DFT results

Calculations on monoclinic Ag2CuGeO4 [#12] (temperature: 300) with hybrid DFT (HSE06) yield a four-phonon scattering rate normalized to the total rate for heat-carrying phonons at 300 K (BTE at the HSE06 level) of 15.8 % and a cutoff MFP giving half of the total lattice thermal conductivity at 300 K by the BTE with the HSE06 hybrid functional of 31.2 nm.

With r2SCAN+rVV10, we obtain for B4 MgS a ΔH_f of -1.65 eV/atom. As measured, MgS (Fm-3m) has a formation enthalpy of -346 kJ/mol (298.15 K).

With DFT (r2SCAN), we obtain for monoclinic BaMg11Au(001) surface [#12] a work function Φ of 2.88 eV.

Calculations on Mg3SeS2 [Cc] with first-order quasi-harmonic phonons in HSE06 (with r2SCAN's k-mesh correction) yield a V(300 K) from first-order QHA with HSE06 of 24.04 Å3/atom and a HSE06 share of the thermal expansion from γ > 0 modes offset by γ < 0 modes at 300 K of 31 %.

Calculations on monoclinic Sr4Ti5Si4O22(20-1) surface [#12] with DFT (r2SCAN) yield a surface energy of 1.24 J m-2.

Calculations on tetragonal Th2Rh2Hg [#127] with rev-vdW-DF2 yield a V/N of 22.5 Å3/atom.

Calculations on rhombohedral NaSmTe2 [#166] (temperature: 300) with DFT (r2SCAN) yield a lattice thermal conductivity along the c axis at 300 K (BTE, r2SCAN) of 0.97 W m-1 K-1.

Calculations on rhombohedral YBiSe3 [#160] with hybrid DFT (HSE06) yield a computed minimum vertical gap between the valence and conduction bands of 1.57 eV.

Calculations on orthorhombic CuPtSbS3 [#19] with r2SCAN+rVV10 yield a bulk elastic modulus of 72 GPa.

With at 0 K, r2SCAN+rVV10, we obtain for AuAsS [Pca21] a largest linear electro-optic coefficient at constant strain of 2.95 pm/V, a largest product of refractive index cubed and clamped Pockels coefficient of 219.3 pm/V and a constant-strain n³r normalised by the permittivity along the field for the most favourable direction of 10.65 pm/V.

Calculations on fct CoPt with PBEsol, Reuss's bound at 300 K yield a bulk modulus in the Reuss approximation at 300 K calculated with the PBEsol functional of 237.4 GPa.

With r2SCAN+rVV10, we obtain for tetragonal Li2HfP2 [#115] a ρ_calc of 4.32 g/cm³, a formation energy with respect to competing phases of 263 meV/atom and an E_coh of 4.20 eV/atom.

Calculations on rhombohedral Ca3MgTe4(01-18) surface [#166] with DFT (r2SCAN) yield an IP of 4.95 eV.

Calculations on monoclinic Ag2HgSiSe3S(11-1) surface [#8] with DFT (r2SCAN) (remark: perhaps lowered by a distortion) yield a surface energy of 0.28 J m-2.

With Eliashberg theory (on r2SCAN's linear response, with PBEsol's spin-orbit correction), we obtain for InSb-IV [Cmcm] a Sommerfeld coefficient γ (r2SCAN, SOC-corrected where applicable) of 3.54 mJ/(mol K²), a superconducting transition temperature from anisotropic Eliashberg theory in r2SCAN, including any correction for spin-orbit coupling of 4.0 K, a λ_ep of 0.93, an isotropic Eliashberg T_c of 3.9 K, a relative spread of the superconducting gap over the Fermi surface (r2SCAN, with any SOC correction) of 23 % and a defect-free London length λ_L calculated with r2SCAN, including the spin-orbit correction if any of 44 nm. In the lab, InSb (like A5) shows a superconducting temperature of 4.8 K (quenched from 170 kbar into liquid nitrogen).

Calculations on monoclinic Be2Ge2As3P [#5] (temperature: 300, mass of: Be, mass: 24.3) with Boltzmann equation in r2SCAN, with Be's mass set to 24.3 yield an orientation-averaged phonon thermal conductivity at 300 K from the Boltzmann transport equation using r²SCAN and a modified mass for one element of 35.41 W m-1 K-1, a lattice thermal conductivity along the most conductive direction at 300 K (BTE, r2SCAN, atomic mass of one element changed) of 36.24 W m-1 K-1, a κ_lat along the lowest-conductivity axis (T = 300 K, BTE, r²SCAN, mass of one atomic species changed) of 34.53 W m-1 K-1, a lattice thermal conductivity anisotropy κ_max/κ_min at 300 K with one element's mass changed (BTE, r2SCAN) of 1.05, a r2SCAN BTE isotope-pure κ_ph at T = 300 K, averaged over directions, with one element assigned a different mass of 37.01 W m-1 K-1 and a mean relative phonon linewidth at 300 K (BTE, r2SCAN, one element's mass changed) of 0.40 %.

Calculations on tetragonal Sr10MnRu4O20 [#87] with DFT (r2SCAN) (remark: the magnetic order is undecided) yield a maximum on-site magnetic moment of 3.13 Bohr magnetons, a magnetisation μ_0M of 0.32 T and an energy gain of the FM state over the most stable alternative spin configuration of 2 meV per magnetic atom.

Calculations on Li2ZrF6 [P-31m] with r2SCAN+D4 yield a G of 42 GPa and an elastic modulus of 105 GPa.

With r2SCAN+DMFT at 600 K with a fixed double counting, we obtain for hexagonal TmMn6Sn6 [#191] a relative change in resistivity for a tenfold reduction in the assumed scattering rate of 1 % and an electronic contribution to the thermal conductivity of the paramagnetic phase at 600 K (DMFT) of 6.5 W m-1 K-1.

With DFT (r2SCAN), we obtain for trigonal MgCd7O8 [#156] a r2SCAN-BTE phonon thermal conductivity at 300 K, maximised over all directions of 7.92 W m-1 K-1.

Calculations on MgCoF6 [R-3] with r2SCAN+U yield a ρ_calc of 3.66 g/cm³ and a formation energy with respect to competing phases of -22 meV/atom.

Calculations on orthorhombic Hf2NbIn(110) surface [#63] with r2SCAN+rVV10 yield a work function Φ of 4.14 eV.

With Boltzmann equation in the hybrid HSE06, we obtain for beta-VO(SO4) (remark: without scattering by spins) a κ_L anisotropy (max/min) at 300 K from the HSE06 phonon BTE of 1.68, a phonon thermal conductivity κ_ph in the direction where it is lowest, from the Boltzmann equation with HSE06 at 300 K of 2.79 W m-1 K-1 and a HSE06 lattice thermal conductivity κ_lat at 300 K, averaged over x, y and z of 3.6 W m-1 K-1.

Calculations on trigonal Na2GeTeO6 [#163] with DFT (r2SCAN) yield a r2SCAN-BTE phonon thermal conductivity at 300 K, maximised over all directions of 10.62 W m-1 K-1.

With DFT (r2SCAN), we obtain for rhombohedral MgNiF6 [#148] a G of 40 GPa and an elastic modulus of 92 GPa.

With DFT (r2SCAN), we obtain for Hf2AlC MAX phase [#194] a second-largest principal plasma energy ħω_p as a fraction of the largest of 1, a total solar absorptance of a smooth, flat surface of 49 %, a luminous transmittance in daylight (10 nm film) of 34 %, a plasmonic quality factor −ε_1/ε_2 at 633 nm of 0.00, a R at 633 nm of 47 % and a polarization-dependent reflectance difference (633 nm) of 9 points.

With hybrid DFT (HSE06), we obtain for tetragonal Cd2SnSiP4 [#82] a computed minimum vertical gap between the valence and conduction bands of 2.04 eV.

With G₀W₀@r2SCAN, we obtain for InAsSe [Pbam] a fast impact-ionisation onset E_onset (electrons, G0W0) of 5.18 eV, a hole energy at the onset of rapid impact ionization from G₀W₀ of 4.1 eV, an electron lifetime τ(E_c + 15 eV) from G_0W_0 of 0.52 fs and a one-shot GW band gap adopted for the impact-ionization rate calculation of 1.43 eV.

With DFT (r2SCAN), we obtain for orthorhombic Er4Ni3Si(001) surface [#25] (without spin polarization) a surface energy of 0.96 J m-2.

With DFT (r2SCAN), we obtain for monoclinic Cu2ZrTe3 [#12] (remark: without spin-orbit coupling) a computed bandgap of 0.06 eV.

Calculations on cubic Sc4Bi3 [#220] with r2SCAN+rVV10 yield a ρ_calc of 7.66 g/cm³, a formation energy with respect to competing phases of 14 meV/atom, an E_coh of 4.26 eV/atom and a total density of states (TDOS) at E_F of 0.34 per eV per atom.

Calculations on orthorhombic BaTeS3 [#62] with AMSET without the carriers' screening of phonons (r2SCAN's bands fitted to HSE06's, with spin-orbit coupling) yield a Fröhlich scattering fraction for holes in the impurity-free crystal at 600 K of 99 %, an AMSET peak σS² along the most favorable axis divided by σS² along the least favorable axis at equal p-type doping and 600 K of 2.3, a maximum p-type power factor along the best axis at 600 K from AMSET of 5.5 μW/(cm K²), a hole conductivity σ_p from AMSET (10¹⁹ holes/cm³, 600 K) of 3 S/cm and a hole mobility at p = 10¹⁹ cm⁻³ and 600 K (AMSET) of 2 cm2/V·s.